First-principles data

## CdZn2HgSe3Te in No. 8
SCAN0 results
remark: doubtful: it includes the strain energy of another functional's geometry
energy of mixing from CdHg3Se3Te and CdZn3Se3Te in the R3m structure: 0.753 meV/atom